formula & space group & system & functional & remark & E$_{form}$ [eV atom⁻¹] \\
\hline
C$_2$SeSnV$_4$ & No. 187 & - & r2SCAN meta-GGA & - & -0.5 \\
Br$_5$Li$_2$NaTl$_2$ & No. 8 & - & PET-MAD-S 1.6 (machine-learned potential) & - & -1.5 \\
Au$_2$GaInZn & No. 156 & - & PET-MAD-S 1.6 (machine-learned potential) & - & -0.2 \\
GaHfNi & No. 107 & - & HSE06 hybrid DFT & - & -0.4 \\
K$_2$LiSb & No. 160 & - & GGA-PBEsol & - & -0.4 \\
N$_5$Ta$_2$Ti$_2$V & No. 187 & - & DFT-LDA & doubtful: it includes the strain energy of another functional's geometry & -1.6 \\
AgSSeY & No. 156 & 2/2 SL & r2SCAN meta-GGA & - & -1.5 \\
SiTi$_6$Zn & No. 187 & - & PET-OMat-S (machine-learned potential) & - & -0.3 \\
ordered Hf$_{0.5}$Zr$_{0.5}$S$_2$ & No. 10 & - & SCAN+rVV10 & - & -1.8 \\
AgC$_2$Cu & No. 12 & - & r2SCAN meta-GGA & - & 1.8 \\
Ga3BNAs3 & Pmm2 & - & MS-PBEl & doubtful: it includes the strain energy of another functional's geometry & 0.0 \\
MgRuSn & No. 47 & - & DFT-LDA & - & -0.1 \\